compound	symmetry	case	theory	remark	m<sub>e</sub>* [m₀]
In3Ga2As2Sb3	I-4m2	-	HISS	-	0.03
Ca<sub>5</sub>As<sub>4</sub>P<sub>4</sub>	C2/m	-	r²SCAN	-	0.47
InSiS<sub>3</sub>	P-31m	-	LDA	-	0.21
SrFe<sub>2</sub>O<sub>6</sub>	P-31m	-	r²SCAN	doubtful	1.76
Al2BiSbO8	Cmmm	-	LDA	doubtful: the gap is so narrow that the bands may be inverted	0.18
BaPbMgF6	Cmcm	-	GGA-PBEsol	-	0.78
Ra<sub>2</sub>CaSeO<sub>6</sub>	Fm-3m	-	GGA-PBEsol	-	0.44
Rb2InGaAs2O	Cm	-	GGA-PBEsol	-	0.14
InAl<sub>4</sub>As<sub>4</sub>Sb	Cm	-	GGA-PBEsol	-	0.08
InGa3Se3S	Pm	sheet, 1 layer	rev-vdW-DF2	-	0.18
AlGaS<sub>2</sub>Se	Cc	-	GGA-PBEsol	doubtful	0.29
TlCdInBr6	P312	-	r²SCAN	-	0.93